Zr3Ti4N7 [C2/m, monoclinic], Va_Ti× (site 2 of 2), supercell size: 42 atoms, reference: pure elements
functional: SevenNet-0 (machine-learned potential)
defect formation energy: 3.4 eV

SrCuSb [P63/mmc, hexagonal], Va_Sb×, supercell size: 24 atoms, reference: pure elements
functional: SevenNet-0 (machine-learned potential)
defect formation energy: 2.2 eV

Ga3AlP3As [P3m1, trigonal], Va_Ga× (next to 3 As and 1 P), supercell size: 32 atoms, reference: pure elements
functional: r²SCAN
remark: doubtful
defect formation energy: 3.6 eV

Cu2HfP2 [P-3m1], neutral Hf vacancy, 30-atom cell, from the pure elements
functional: r²SCAN
defect formation energy: 4.4 eV

MgAl2 [P-3m1, trigonal], Mg_i×, supercell of 24 atoms, under aluminum-rich conditions
functional: PET-MAD-S 1.6 (machine-learned potential)
defect formation energy: 3.3 eV

beta-Sn3N4 [P63/m, hexagonal], Li_i×, supercell of 28 atoms, under nitrogen-rich conditions
functional: r²SCAN+rVV10
remark: doubtful: it includes the strain energy of another functional's geometry
defect formation energy: -1.0 eV

Pt3TeS3Se2 [Cm, monoclinic], Va_Se× (site 2 of 2), supercell size: 27 atoms, reference: pure elements
functional: PBE
remark: doubtful: it includes the strain energy of another functional's geometry
defect formation energy: 1.3 eV

Ta2O5 [Cm], neutral Ta interstitial, 42-atom cell, Ta-rich
functional: rev-vdW-DF2
remark: doubtful: it includes the strain energy of another functional's geometry
defect formation energy: 2.0 eV